Task: estimate the PET-OMat-S (machine-learned potential) result for AgVP2 (R-3m).
Answer: C11 129.3 GPa, C12 94.65 GPa, C13 53.61 GPa, C33 161.8 GPa and C44 -25.13 GPa

Q: What does DFT (PBE) give for ZrMg3 (Pm-3m)?
A: The minimum optical phonon frequency ω_min at the Γ point (imaginary modes negative) is 191.2 cm^-1.

Task: estimate the DFT (PBE) result for WAsBi (Pmn2_1).
Answer: ρ 11.30 g/cm3, mean distance to the closest neighbouring atom 2.620 Å, a 3.231 Å, b lattice parameter 6.846 Å, c 6.214 Å and average nearest-neighbor distance at the 3-coordinate As site 2.515 Å

Q: What does DFT-LDA give for K2TaNbO6 (Fm-3m) (at a pressure of 2.5 GPa)?
A: The minimum optical phonon frequency ω_min at the Γ point (imaginary modes negative) is 51.60 cm^-1, the relative permittivity ε_r (electronic contribution, averaged over directions) is 5.923, the n_∞ (orientational average) is 2.434 and the optical birefringence (extraordinary minus ordinary) is 0.000.
In the lab, KTa0.5Nb0.5O3 (alloy) shows a refractive index of 2.275 (film, at 488 nm).

Q: What does SevenNet-l3i5+D3(BJ) (machine-learned potential) give for ZrSi3O8 (C222)?
A: The volume per atom is 10.0 Å3/atom.

Task: estimate the DFT-LDA result for NaZrS2 (R3m).
Answer: C13 40.83 GPa, C33 123.1 GPa, C44 30.55 GPa, Poisson's ratio ν_H in the Hill approximation 0.276, longitudinal wave speed c_L in a polycrystal 5.614 km/s and transverse sound velocity v_t of the polycrystalline aggregate 3.124 km/s

Task: estimate the HSE06 hybrid DFT result for LiCa3MgB3N6 (R-3m) (+2.4% (0001) biaxial strain).
Answer: calculated band gap E_g 3.11 eV

Task: estimate the TASK result for Hf3Si3N8 (C2).
Answer: calculated direct gap E_g,dir 2.785 eV

Task: estimate the PBE+D3(BJ) result for Zn2PBr (R3m) (remark: without LO-TO splitting).
Answer: highest Γ-point phonon frequency 355 cm^-1

Q: What does HSE06@PBE give for an isolated sheet of Sb3InSe2Te4 (-0.75% in-plane uniaxial strain perpendicular to the shortest lattice vector)?
A: The calculated band gap E_g is 0.89 eV.

Task: estimate the r2SCAN meta-GGA result for CoAgAl (P3m1).
Answer: density of states N(E) averaged over approximately E_F ± 0.2 eV 0.385 states/eV per atom, avg. Fermi velocity v_F 5.279 10⁵ m/s, degree of spin polarisation around E_F -8.07 % and maximum local spin moment 1.642 μB

Task: estimate the DFT (PBE) result for HgZnS2 (P6_3mc) ([1-100] axis strained uniaxially by +0.75%).
Answer: volume per atom 23.5 Å3/atom

Q: What does MEAM (force field) give for L12-ordered Fe3Pd (at 3 GPa, starting from the P4/mmm structure)?
A: The enthalpy difference with respect to the Pm-3m structure is 0.00 meV/atom.

Q: What does r2SCAN meta-GGA give for calcite-type nickel carbonate?
A: The calculated band gap E_g is 2.98 eV.

Task: estimate the DFT (PBE) result for RbScCuN2 (P-4m2) (+5.4% shear, axes [100] and [001]).
Answer: density of states N(E) averaged over approximately E_F ± 0.2 eV 0.525 states/eV per atom, degree of spin polarisation around E_F 22.68 %, maximum local spin moment 0.221 μB, strain-induced change in total energy 0.335 meV/atom and shear stress 0.103 GPa

Task: estimate the PET-OMAD-S (machine-learned potential) result for SrAu2 (P6/mmm).
Answer: C44 21.59 GPa, Poisson's ratio ν_H in the Hill approximation 0.349, longitudinal wave speed c_L in a polycrystal 2.763 km/s, transverse sound velocity v_t of the polycrystalline aggregate 1.331 km/s and Debye characteristic temperature from elastic data 153.4 K